| Compound | Symmetry | Theory | Remark | Result |
|---|---|---|---|---|
| Ra4AsI5 | Immm | r2SCAN+rVV10 | - | computed direct gap E_g^dir 1.69 eV; computed SOC-corrected band gap 1.56 eV |
| ordered CaBr0.5Cl1.5 | C2/m | HSE | - | computed direct gap E_g^dir 6.46 eV; computed SOC-corrected band gap 6.28 eV |
| SrZrBr6 | C2/m | r2SCAN+rVV10 | - | computed direct gap E_g^dir 3.03 eV |
| Sm2O2(CN2) | P-3m1 | HSE | 4f levels left out | computed direct gap E_g^dir 5.05 eV |
| CaLa2FeO6 | C2/m | HSE | - | computed direct gap E_g^dir 2.37 eV |
| RaPoO3 | P21/m | HSE | - | computed direct gap E_g^dir 2.91 eV; computed SOC-corrected band gap 2.74 eV; computed minimum direct band gap with spin-orbit coupling 2.76 eV |
| CaLa3Mn4O10 | Pc | HSE | - | computed direct gap E_g^dir 2.01 eV |
| ordered Rb1.5Na0.5HgH4 | P-3m1 | HSE | - | computed direct gap E_g^dir 4.19 eV; computed SOC-corrected band gap 4.10 eV; computed minimum direct band gap with spin-orbit coupling 4.16 eV |
| BaIn2As2 | P21/m | HSE | - | computed direct gap E_g^dir 0.60 eV; computed SOC-corrected band gap 0.59 eV |
| CsK2HgF6 | P21/c | HSE | - | computed direct gap E_g^dir 1.66 eV; computed SOC-corrected band gap 1.69 eV |
| Cu2FeTi3(PO4)6 | P1 | HSE | - | computed direct gap E_g^dir 0.11 eV |
| Ba3MoO6 | C2/m | HSE | - | computed direct gap E_g^dir 3.72 eV; computed SOC-corrected band gap 3.30 eV |
| KMnCl3 | Pm-3m | HSE | - | computed direct gap E_g^dir 5.62 eV |
| LaPtAlO6 | P312 | HSE | - | computed direct gap E_g^dir 0.44 eV |
| Li3Nb7O19 | P63/m | HSE | - | computed direct gap E_g^dir 3.78 eV; computed SOC-corrected band gap 3.56 eV |
| Cu(SO2)2(PF6)2 | Fdd2 | HSE | - | computed direct gap E_g^dir 4.58 eV |